Calculated properties

slab model of the orthorhombic Pca21 ZrO₂ (111) surface (free-standing, 5 cation layers), polar axis: c, surface substitution: O by NH, 2 per face, cell area: 46 Å² | r²SCAN+rVV10 (remark: not checked against measurements) | energy of the parent bulk crystal relative to the bulk monoclinic (P21/c) phase 34.8 meV per cation
slab model of the orthorhombic Pca21 HfO₂ (001) surface (free-standing, 6 cation layers), polar direction c, O → 2 F exchanges at a density of 1 per 26 Å² per surface, face signs follow the as-cut polarization | r²SCAN on r²SCAN+rVV10 geometries (remark: not checked against measurements) | energy of the parent bulk crystal relative to the bulk monoclinic (P21/c) phase 61.7 meV per cation